DFT results

Formula & Space group & Theory & Remark & E_form [eV atom⁻¹] & lab value \\
\hline
NiReB2 & Amm2 & MACE-MPA-0 (machine-learned potential) & doubtful: it relaxed to a cell whose proportions differ from the given one's by over 8% & -0.2 & - \\
Sn2PdBa & R-3m & r²SCAN & - & -0.7 & - \\
Pt3Rb2Te4 & Fmmm & r²SCAN & - & -0.7 & - \\
Cd2Zn3Se4Te & R3m & SevenNet-0 (machine-learned potential) & - & -0.6 & - \\
HgCdO2 & P6_3/mmc & MS2 & - & -0.8 & - \\
Sr2AgAs & Fm-3m & LDA & doubtful: it includes the strain energy of another functional's geometry & -0.7 & - \\
AlAuS2 & Pccm & LDA & doubtful: it includes the strain energy of another functional's geometry & -0.7 & - \\
SnNi5Sb & P4/mmm & PET-OMat-S (machine-learned potential) & - & -0.1 & - \\
Nb3Pd2 & I4/mmm & AM05 & doubtful: it includes the strain energy of another functional's geometry & -0.3 & - \\
Cu2LaMgGe2 & P-3m1 & r²SCAN & - & -0.5 & - \\
Mo3WN4 & P3m1 & HSE06 & - & 0.0 & - \\
InTe & Pnnm & LDA & - & -0.3 & InTe (I4/mcm): formation enthalpy = -17.2 kcal/mol (298 K) \\
BiCdO2Cl & P2_1/m & r2SCAN+D4 & - & -1.4 & - \\
In3Au4Sn & Im-3m & LDA & doubtful: it includes the strain energy of another functional's geometry & -0.1 & - \\
SnCa2GeS4 & P2/m & MS1 & - & -1.2 & - \\
YZnAsO & P4/nmm & HSE06 & doubtful: it includes the strain energy of another functional's geometry & -2.0 & - \\